DFT results

Task: estimate the r2SCAN result for BeZnCd2Te4 (I-42m).
Answer: ρ 5.59 g cm⁻³ and E_coh per atom 2.57 eV per atom

Q: What does r2SCAN give for CuCr3Ti12C14 (I4/m) (no spin)?
A: The ρ is 5.31 g cm⁻³, the E_coh per atom is 6.55 eV per atom and the N(EF) is 0.39 per eV per atom.

Task: estimate the r2SCAN result for Hf5O9S (Pca2_1).
Answer: ρ 9.88 g cm⁻³, decomposition energy (negative if stable) 34 meV atom⁻¹ and E_coh per atom 7.59 eV per atom

Q: What does r2SCAN give for TaZrScKN4 (R3m)?
A: The ρ is 6.67 g cm⁻³, the decomposition energy (negative if stable) is 97 meV atom⁻¹, the E_coh per atom is 6.23 eV per atom and the N(EF) is 0.23 per eV per atom.